First-principles data

compound  space group  system  method  remark  substitution energy E_sub [eV]
TiSn2Se6  P-3m1, No. 164  substitutional gallium on the tin site, site fraction 1/8  PET-OMat-S (machine-learned potential)  doubtful: it includes the strain energy of another functional's geometry  0.57
B2 CsCl  -  substitutional selenium on the chlorine site, site fraction 1/16  DFT (PBEsol)  -  3.43